Compound, Case, Theory, Remark, Transition-state energy referenced to the vapor-phase reactant [eV]
reaction Mo(CH2CHCH2)Cp(CO)2* → Mo(CH2CCH2)Cp(CO)2* + H* on Mo(321) precovered with 1.8 CH2CHCH2 per nm², surface cell area 1.67 nm², rev-vdW-DF2, "this method missed its lab check on clean surfaces' barriers; the layer rearranges into a higher form than its reference, and a lower one may exist; the search may have missed a lower arrangement of the layer", -4.21
the reaction Ru(cymene)(tmm)* → Ru(tmm)* + cymene* on Ru(0001) precovered with 7.5 O per nm², "1.59 nm² cell, cymene: p-cymene, tmm: trimethylenemethane", rev-vdW-DF2, "this method missed its lab check on clean surfaces' barriers; the path may rise further; any barrier to entering the layer is left out; only an estimate, as no saddle converged", 0.12
elementary step RhCl(PF3)2* → RhCl(PF3)* + PF3* on Rh(211) at an Cl precoverage of 5.6 nm⁻², surface cell area 1.78 nm², r2SCAN+rVV10//rev-vdW-DF2, the same calculation in rev-vdW-DF2 missed its lab check on clean surfaces' barriers; the slab's lower magnetic state isn't used, -3.45
AlH2(acac)* → AlH2* + acac* on Ir(111), acac: acetylacetonate, r2SCAN+rVV10//rev-vdW-DF2, "the same calculation in rev-vdW-DF2 missed its lab check; the barrier may be far too high, as the path may not begin at the reactant's lowest pose", -2.07